Simulation summary

[WC] hafnia, (100) slab, ≈7-Å-thick layer: CBM depth below vacuum = 2.08 eV
[SOGGA] (110)-oriented Zr3Fe2Ir surface (space group P4/mmm), 9.0 Å thick layer: total magnetic moment per atom = 0.28 μB per atom
[EV93] (11-20)-oriented RbLi2BiCl6 surface (space group R-3), 6.6 Å thick layer (remark: doubtful: the cells may differ in a second way, such as a distortion that only some of them made, so their differences needn't come from the stated change): theoretical band gap Eg = 3.82 eV
[r2SCAN] TiFeNiAl (space group F-43m), neutral Ti vacancy, 32-atom cell, from the pure elements: defect formation energy = 2.95 eV
[HISS] (10-10)-oriented Zr2Ni4ZnAl surface (space group P-3m1), 14.1 Å thick layer: electronic density of states near the Fermi level (within about 0.2 eV) = 0.442 states/eV per atom
[LDA] Mg2GaAl2 (space group P2/m): electronic density of states near the Fermi level (within about 0.2 eV) = 0.392 states/eV per atom
[PET-OMat-S (machine-learned potential)] CaLa2Zn (space group Immm): G_VRH = 15.18 GPa, Hill-averaged Young's modulus = 38.24 GPa, Poisson's ratio (Voigt–Reuss–Hill average) = 0.260, longitudinal acoustic velocity (polycrystalline average) = 3.071 km s⁻¹, transverse wave speed cT in a polycrystalline solid = 1.750 km s⁻¹, Debye temperature ΘD from the average sound velocity = 182.2 K
[r2SCAN] BaCa2LaNi (space group P4/mmm), neutral La-on-Ba antisite, 30-atom cell, from the pure elements: defect formation energy = 0.31 eV
[HSE06] ordered In0.75Al0.25As0.25Sb0.75 (space group P3m1), As_Sb^{0} defect (site 1 of 3), supercell of 32 atoms: electronic density of states near the Fermi level (within about 0.4 eV) = 0.037 states/eV per atom
[SOGGA] IrCo2Al, (110) slab, ≈7-Å-thick layer: total magnetic moment per atom = 0.22 μB per atom
[r2SCAN] ZnCdSe2 (space group Pmn21): volume per atom = 26.2 Å^3/atom
[PET-OMAD-S (machine-learned potential)] Mg3Cd5Si4 (space group P-43m): volume per atom = 21.1 Å^3/atom